Relaxed structures from a DFT study of PCl3 adsorbed on bare cubic TaN(100), distorted

They can include metastable forms and reference structures, such as a clean host or a free molecule. Learned potentials proposed many of the starting structures, and made any amorphous part.

A slab (3 Cl, 48 N, 1 P and 48 Ta atoms), relaxed in rev-vdW-DF2 with the first 32 atoms held:
100
Lattice="12.4534 0 0 0 12.4534 0 0 0 26.0936" pbc="T T F"
N 0 0 5.018
N 3.113 0 5.018
N 6.226 0 5.018
N 9.339 0 5.018
Ta 1.557 1.557 5.018
Ta 4.67 1.557 5.018
Ta 7.783 1.557 5.018
Ta 10.897 1.557 5.018
N 0 3.113 5.018
N 3.113 3.113 5.018
N 6.226 3.113 5.018
N 9.339 3.113 5.018
Ta 1.557 4.67 5.018
Ta 4.67 4.67 5.018
Ta 7.783 4.67 5.018
Ta 10.897 4.67 5.018
N 0 6.226 5.018
N 3.113 6.226 5.018
N 6.226 6.226 5.018
N 9.339 6.226 5.018
Ta 1.557 7.783 5.018
Ta 4.67 7.783 5.018
Ta 7.783 7.783 5.018
Ta 10.897 7.783 5.018
N 0 9.339 5.018
N 3.113 9.339 5.018
N 6.226 9.339 5.018
N 9.339 9.339 5.018
Ta 1.557 10.897 5.018
Ta 4.67 10.897 5.018
Ta 7.783 10.897 5.018
Ta 10.897 10.897 5.018
N 4.697 1.384 7.118
N 7.812 1.762 7.141
N 1.569 4.495 7.126
N 4.639 4.833 7.141
N 10.936 4.832 7.133
N 4.644 7.633 7.142
N 10.905 7.63 7.149
N 7.782 10.714 7.125
N 1.543 10.768 7.112
N 4.724 11.079 7.12
N 10.862 11.065 7.11
N 10.834 1.402 7.165
N 1.592 1.678 7.169
Ta 3.293 3.089 7.168
Ta 6.08 3.112 7.226
Ta 9.516 3.145 7.163
Ta 12.326 3.066 7.167
N 7.793 4.512 7.164
Ta 2.966 6.238 7.204
Ta 9.22 6.223 7.213
N 7.794 7.932 7.154
N 1.574 7.984 7.152
Ta 9.486 9.326 7.151
Ta 3.29 9.377 7.158
Ta 6.086 9.361 7.215
Ta 12.315 9.37 7.214
Ta 3.01 12.44 7.222
Ta 9.17 12.446 7.218
Ta 0.069 0.028 7.342
Ta 6.387 0.005 7.269
Ta 0.128 6.246 7.252
Ta 6.335 6.218 7.251
Ta 7.748 1.5 9.243
Ta 1.51 4.801 9.238
Ta 10.95 4.785 9.231
N 3.062 3.149 9.338
Ta 4.763 4.724 9.264
Ta 7.709 4.758 9.284
Ta 1.493 7.722 9.263
Ta 4.753 7.704 9.255
Ta 7.701 7.678 9.274
Ta 10.96 7.717 9.258
Ta 1.578 10.883 9.287
Ta 10.908 10.859 9.282
Ta 1.466 1.518 9.418
Ta 10.989 1.504 9.405
Ta 4.684 1.593 9.416
N 9.393 3.122 9.36
N 0.011 3.254 9.37
N 3.12 9.259 9.355
N 6.255 9.32 9.443
N 9.332 9.279 9.35
Ta 4.653 10.892 9.424
Ta 7.808 10.946 9.419
N 3.089 0.039 9.454
N 9.383 0.043 9.468
N 6.296 3.135 9.497
N 3.128 6.231 9.535
N 0.014 9.272 9.511
N 6.197 12.452 9.513
N 9.318 6.234 9.578
N 0.004 6.24 9.772
N 6.216 6.216 9.848
N -0.001 1.136 10.78
P 0.01 11.859 10.965
Cl 4.583 1.823 11.772
Cl 4.473 10.688 11.759
Cl 7.986 10.897 11.776

A slab (3 Cl, 48 N, 1 P and 48 Ta atoms), relaxed in vdW-DF2 with the first 32 atoms held:
100
Lattice="12.7711 0 0 0 12.7711 0 0 0 26.7592" pbc="T T F"
N 0 0 5.146
N 3.193 0 5.146
N 6.385 0 5.146
N 9.578 0 5.146
Ta 1.596 1.596 5.146
Ta 4.789 1.596 5.146
Ta 7.981 1.596 5.146
Ta 11.175 1.596 5.146
N 0 3.193 5.146
N 3.193 3.193 5.146
N 6.385 3.193 5.146
N 9.578 3.193 5.146
Ta 1.596 4.789 5.146
Ta 4.789 4.789 5.146
Ta 7.981 4.789 5.146
Ta 11.175 4.789 5.146
N 0 6.385 5.146
N 3.193 6.385 5.146
N 6.385 6.385 5.146
N 9.578 6.385 5.146
Ta 1.596 7.981 5.146
Ta 4.789 7.981 5.146
Ta 7.981 7.981 5.146
Ta 11.175 7.981 5.146
N 0 9.578 5.146
N 3.193 9.578 5.146
N 6.385 9.578 5.146
N 9.578 9.578 5.146
Ta 1.596 11.175 5.146
Ta 4.789 11.175 5.146
Ta 7.981 11.175 5.146
Ta 11.175 11.175 5.146
N 11.104 1.433 7.308
N 4.785 1.457 7.322
N 1.654 1.63 7.304
N 8.035 1.856 7.339
Ta 3.362 3.212 7.318
N 1.597 4.63 7.339
Ta 3.011 6.412 7.31
Ta 9.351 6.431 7.346
N 11.096 7.819 7.338
N 4.734 7.923 7.342
N 7.978 8.21 7.323
Ta 9.772 9.603 7.344
Ta 3.277 9.762 7.343
N 7.977 11.009 7.329
N 1.45 11.12 7.297
N 4.958 11.349 7.28
N 11.154 11.382 7.302
Ta 9.366 0.012 7.369
Ta 6.591 0.054 7.429
Ta 9.82 3.206 7.364
Ta 12.617 3.159 7.36
N 8.002 4.633 7.363
N 4.755 5.015 7.386
N 11.133 4.981 7.351
N 1.619 8.208 7.372
Ta 12.585 9.593 7.4
Ta 3.172 12.608 7.407
Ta 6.249 3.206 7.515
Ta 0.06 6.425 7.472
Ta 6.521 6.423 7.454
Ta 6.279 9.655 7.563
Ta 0.021 0.075 7.668
Ta 7.895 1.562 9.502
N 3.15 3.216 9.534
N 9.623 3.245 9.539
Ta 4.905 4.699 9.531
Ta 7.882 4.792 9.523
Ta 1.447 5.006 9.523
Ta 11.303 4.987 9.521
Ta 1.444 7.892 9.54
Ta 7.874 7.906 9.5
Ta 11.306 7.89 9.541
Ta 4.836 8.107 9.507
N 9.559 9.564 9.528
N 3.189 0.082 9.62
N 9.586 0.079 9.632
N 0.013 3.37 9.628
N 3.175 6.415 9.607
N 3.133 9.508 9.582
Ta 1.539 11.203 9.565
Ta 11.223 11.221 9.56
N 6.314 0.025 9.72
Ta 1.498 1.526 9.709
Ta 11.307 1.564 9.703
Ta 4.849 1.774 9.746
N 9.521 6.399 9.693
Ta 4.838 11.126 9.731
Ta 7.92 11.128 9.721
N 12.76 9.519 9.768
N 6.298 6.393 9.887
N 6.454 9.512 9.911
N 6.527 3.217 9.954
N 12.761 6.422 10.29
N 0.016 1.171 11.082
P 0.006 12.181 11.347
Cl 4.639 1.893 12.142
Cl 4.548 10.97 12.105
Cl 8.194 11.255 12.104

A slab (48 N and 48 Ta atoms), relaxed in r2SCAN+rVV10 with the first 32 atoms held:
96
Lattice="12.4087 0 0 0 12.4087 0 0 0 22" pbc="T T F"
N 0 0 5
N 3.102 0 5
N 6.204 0 5
N 9.306 0 5
Ta 1.551 1.551 5
Ta 4.653 1.551 5
Ta 7.755 1.551 5
Ta 10.858 1.551 5
N 0 3.102 5
N 3.102 3.102 5
N 6.204 3.102 5
N 9.306 3.102 5
Ta 1.551 4.653 5
Ta 4.653 4.653 5
Ta 7.755 4.653 5
Ta 10.858 4.653 5
N 0 6.204 5
N 3.102 6.204 5
N 6.204 6.204 5
N 9.306 6.204 5
Ta 1.551 7.755 5
Ta 4.653 7.755 5
Ta 7.755 7.755 5
Ta 10.858 7.755 5
N 0 9.306 5
N 3.102 9.306 5
N 6.204 9.306 5
N 9.306 9.306 5
Ta 1.551 10.858 5
Ta 4.653 10.858 5
Ta 7.755 10.858 5
Ta 10.858 10.858 5
N 1.382 10.765 7.033
N 10.868 11.057 7.029
Ta 9.113 0.002 7.15
N 1.601 1.635 7.127
N 7.82 1.756 7.103
Ta 3.264 3.063 7.112
Ta 12.252 3.08 7.12
N 1.584 4.489 7.11
N 7.755 4.481 7.101
N 4.616 4.827 7.139
N 10.823 4.835 7.111
Ta 2.934 6.241 7.1
N 10.748 7.568 7.117
N 4.577 7.677 7.146
N 7.808 7.94 7.113
N 7.756 10.676 7.1
N 4.779 11.013 7.126
Ta 3.034 12.306 7.15
Ta 6.393 0.015 7.213
N 4.646 1.339 7.165
N 10.778 1.406 7.152
Ta 6.101 3.084 7.234
Ta 9.514 3.11 7.159
Ta 0.088 6.238 7.208
Ta 6.332 6.228 7.18
Ta 9.08 6.208 7.166
N 1.563 7.969 7.17
Ta 9.473 9.334 7.191
Ta 12.229 9.292 7.166
Ta 3.148 9.43 7.183
Ta 6.119 9.298 7.277
Ta 0.046 0.098 7.385
Ta 10.808 10.716 9.112
Ta 1.662 10.797 9.108
Ta 7.653 1.617 9.222
Ta 4.773 4.516 9.236
Ta 7.625 4.565 9.218
Ta 1.421 4.843 9.21
Ta 10.962 4.813 9.2
Ta 10.955 7.689 9.232
Ta 7.629 7.818 9.234
Ta 7.665 10.786 9.238
Ta 4.774 1.641 9.254
N 3.114 3.091 9.346
N 9.34 3.115 9.328
N 0.009 3.236 9.302
N 3.092 6.213 9.339
Ta 1.416 7.686 9.259
Ta 4.736 7.854 9.254
Ta 4.734 10.758 9.252
N 3.123 0.009 9.429
Ta 1.459 1.413 9.432
Ta 11.019 1.384 9.444
N 9.241 6.191 9.381
N 9.322 12.403 9.416
N 6.146 6.194 9.526
N 3.129 9.211 9.544
N 9.27 9.203 9.498
N 0.023 9.352 9.526
N 6.19 12.39 9.556
N 6.23 3.084 9.902
N 12.391 6.224 9.949
N 6.212 9.315 9.863
N 0.045 0.966 10.652
